## WC-type NbN (P-6m2, hexagonal)
DFT-r2SCAN results
theoretical bandgap energy: 0.00 eV
measured: NbN (phase not stated): band gap = 0 eV (a metal, no gap)

## Ge2 Pd1 Tb2 (C2/m, monoclinic)
r2SCAN+rVV10 results
calculated density: 9.16 g/cm3
energy relative to competing phases: 15 meV/atom
density of states at the Fermi level: 0.43 per eV per atom

## In31 S16 Sc1 Te32 (Cm, monoclinic)
HSEsol results
atomic volume: 32.3 Å3/atom

## In3 Nb1 Ti4 (I4/mmm, tetragonal), (101) facet
DFT-r2SCAN results
E_surf: 1.83 J m-2